Crystal & Symmetry & Theory & Result \\
\hline
C16H14N3O4Re & P21 & r²SCAN+rVV10 & average Bader charge of N -1.11 e; average Bader charge of H 0.07 e; average Bader charge of Re 1.66 e; average Bader charge of C 0.32 e; average Bader charge of O -1.12 e \\
BiScCr2O6 & R3 & r²SCAN+U & ab-plane effective electron mass 2.1 m₀; m$_e$* along c 1.9 m₀ \\
InSe & Pmmn, #59 & r²SCAN+rVV10 & N(E$_F$) 0.14 per eV per atom \\
KNa(O$_2$)$_3$ & P$\bar{1}$, #2 & hybrid DFT (HSE06) & theoretical smallest valence-to-conduction band separation at the same k-point 1.42 eV \\
Ti3VSn2N2 & P3m1 & DFT (r2SCAN) & number of electrons in occupied 5p states per Sn atom 2.9; centre of gravity of the occupied Sn 5p states with respect to the Fermi energy -3.77 eV; number of electrons in occupied 2p states per N atom 4.1; centre of gravity of the occupied N 2p states with respect to the Fermi energy -5.79 eV \\
trigonal LuH$_3$ & - & DFT (r2SCAN) & average QTAIM atomic volume of Lu 12.8 Å3; average QTAIM atomic volume of H 7.2 Å3 \\
C8H14Br2N2O2 & P21/c & r²SCAN+rVV10 & energy above the ground-state hull 213 meV/atom; cohesive energy (E$_{coh}$) 4.32 eV atom⁻¹; crystal density 1.99 g cm⁻³ \\
C$_{12}$H$_{22}$Si$_2$ & P2$_1$/c, #14 & r²SCAN+rVV10 shifted to the HSE06 gap & static refractive index n(0) 1.66; ε$_∞$ 2.75; refractive index n (λ = 589 nm) 1.69; optical birefringence (λ → ∞) 0.044; birefringence at 589 nm 0.047; Abbe coefficient 32 \\